First-principles data

Q: What does HSE06 give for LiPd2Au9 in P-3m1?
A: The bulk modulus is 136 GPa.

Task: estimate the PBEsol result for In4GaAsSb4 in Imm2 (at 1.5 GPa).
Answer: volume 31 Å³ per atom